DFT results

| Compound | System | Theory | Remark | S–C separation at the saddle point for the bond that breaks [Å] | Lower limit of the transition-state imaginary frequency [cm-1] | Zero-point energy correction to the activation energy [eV] |
|---|---|---|---|---|---|---|
| Mo (110), bare | reaction C2H5S* → C2H5* + S* at a full inhibitor layer of diethyl sulfide (bound by Et2S → C2H5S* + C2H5*; 2.6 per nm²), 1.54 nm² cell | r2SCAN+rVV10 | other bonds change too; the reference surface relaxed to a lower form | 2.26 | 380 | -0.05 |